DFT results

cubic CoGa(110)/hexagonal WSe₂(0001) interface by r²SCAN+rVV10 -> minimum distance across the interface d_min 2.42 angstrom, interfacial dipole energy 0.726 eV
cubic C(110)/orthorhombic Zn₂PN₃(100) interface by r²SCAN+rVV10 -> minimum distance across the interface d_min 1.45 angstrom